Calculated properties

| Compound | Symmetry | Case | Method | Remark | Hole conductivity effective mass (directional harmonic mean) [m0] |
|---|---|---|---|---|---|
| NaBiO₃ (sodium metabismuthate) | #161 | initial structure: R3c | DFT (r2SCAN) | doubtful | 6.275 |